Computed values

- InGaZnO4 in P2/m, Zn on Ga's site, Ga and Zn ordered in rows, charge +1, spin 1, about Cs symmetry: HSE06 net spin on all the Ga atoms -0.02 electrons, net spin on all the In atoms -0.01 electrons, net spin on all the O atoms 1.99 electrons, net spin on all the Zn atoms 0.04 electrons
- hexagonal gallium nitride, Zn_Ga center, Q = 0, S = 1/2, point group ~Cs: HSE06 net spin on all the Ga atoms -0.03 electrons, net spin on all the N atoms 1.00 electrons, net spin on all the Zn atoms 0.04 electrons